{"formula": "BaO6H4", "sg": "P1", "xc": "r2SCAN", "formation energy from the elements [eV atom⁻¹]": -1.0}
{"formula": "FeCoP", "sg": "P-62m", "xc": "r2SCAN", "formation energy from the elements [eV atom⁻¹]": -0.4}
{"formula": "Y3AuSn3", "sg": "C2/m", "xc": "r2SCAN", "formation energy from the elements [eV atom⁻¹]": -0.8}
{"formula": "C4H4N6S4Zn", "sg": "P212121", "xc": "r2SCAN+rVV10", "formation energy from the elements [eV atom⁻¹]": 0.0}
{"formula": "lutetium nickelate (LuNiO3)", "sg": "Imma", "xc": "r2SCAN+U", "formation energy from the elements [eV atom⁻¹]": -2.4}
{"formula": "LaSb2O6", "sg": "P-31m", "xc": "r2SCAN", "formation energy from the elements [eV atom⁻¹]": -2.1}
{"formula": "Nb2NiPd", "sg": "P4/mmm", "xc": "r2SCAN", "formation energy from the elements [eV atom⁻¹]": -0.2}
{"formula": "Ca5Rh2Ag2", "sg": "Cmce", "xc": "r2SCAN", "formation energy from the elements [eV atom⁻¹]": -0.3}
{"formula": "Rb2KSnF8", "sg": "P2/m", "xc": "r2SCAN", "formation energy from the elements [eV atom⁻¹]": -2.7}
{"formula": "HfPSe", "sg": "P4/nmm", "xc": "r2SCAN+rVV10", "formation energy from the elements [eV atom⁻¹]": -1.2}
{"formula": "C24H34N2O12", "sg": "P-1", "xc": "r2SCAN+rVV10", "formation energy from the elements [eV atom⁻¹]": -0.5}
{"formula": "Ta3VRu2", "sg": "P4/mmm", "xc": "r2SCAN", "formation energy from the elements [eV atom⁻¹]": -0.4}
{"formula": "sodium tetrachloropalladate (Na2PdCl4)", "sg": "P4/ncc", "xc": "r2SCAN", "formation energy from the elements [eV atom⁻¹]": -1.5}
{"formula": "C4H7Al3FN2O12P3", "sg": "P-1", "xc": "r2SCAN+rVV10", "formation energy from the elements [eV atom⁻¹]": -1.8}
{"formula": "BaCu4SbP2", "sg": "P4/mmm", "xc": "r2SCAN", "formation energy from the elements [eV atom⁻¹]": -0.4}
{"formula": "NaTiO(AsO4)", "sg": "P21/c", "xc": "r2SCAN", "formation energy from the elements [eV atom⁻¹]": -2.3}
{"formula": "RbNaCoI4", "sg": "P21/m", "xc": "r2SCAN+U+rVV10", "formation energy from the elements [eV atom⁻¹]": -1.0}
{"formula": "MgCu5Ga2", "sg": "P4/mmm", "xc": "r2SCAN", "formation energy from the elements [eV atom⁻¹]": -0.1}
{"formula": "Rb3CrH6", "sg": "Fm-3m", "xc": "r2SCAN", "formation energy from the elements [eV atom⁻¹]": -0.3}
{"formula": "Ta2NiTe6", "sg": "C2/m", "xc": "r2SCAN+rVV10", "formation energy from the elements [eV atom⁻¹]": -0.3}
{"formula": "Pd6ZnAl5", "sg": "Immm", "xc": "r2SCAN", "formation energy from the elements [eV atom⁻¹]": -0.8}
{"formula": "BaMgSn", "sg": "Pnma", "xc": "r2SCAN", "formation energy from the elements [eV atom⁻¹]": -0.7}
{"formula": "La3NpO6Cl3", "sg": "P63/m", "xc": "r2SCAN", "formation energy from the elements [eV atom⁻¹]": -3.4}
{"formula": "Ag5BiTe4", "sg": "Pmmn", "xc": "r2SCAN+rVV10", "formation energy from the elements [eV atom⁻¹]": -0.1}
{"formula": "Tb4PdGa12", "sg": "Im-3m", "xc": "r2SCAN", "formation energy from the elements [eV atom⁻¹]": -0.7}
{"formula": "NiPdCuSb", "sg": "F-43m", "xc": "r2SCAN", "formation energy from the elements [eV atom⁻¹]": -0.1}
{"formula": "CsPbBrCl2", "sg": "P4/mbm", "xc": "r2SCAN+rVV10", "formation energy from the elements [eV atom⁻¹]": -1.7}
{"formula": "NiTi3Sn2(PO4)6", "sg": "R3", "xc": "r2SCAN+U", "formation energy from the elements [eV atom⁻¹]": -2.6}
{"formula": "Pt6AgSb", "sg": "Fm-3m", "xc": "r2SCAN", "formation energy from the elements [eV atom⁻¹]": -0.1}
{"formula": "EuCrOsO6", "sg": "P-31c", "xc": "r2SCAN", "formation energy from the elements [eV atom⁻¹]": -2.1}
{"formula": "SrW2O6", "sg": "C2/m", "xc": "r2SCAN+U", "formation energy from the elements [eV atom⁻¹]": -2.5}
{"formula": "Ag3NbS4", "sg": "Pmn21", "xc": "r2SCAN", "formation energy from the elements [eV atom⁻¹]": -0.6}